According to PBEsol, a neutral O_i center in ordered Hf0.875Ti0.125C [P4/mmm, no. 123] (32-atom cell) (remark: doubtful: the average over energy may be far from the value at the Fermi level itself, and can even change the other way) has a density of states within about 0.4 eV of the Fermi level of 0.145 states/eV per atom.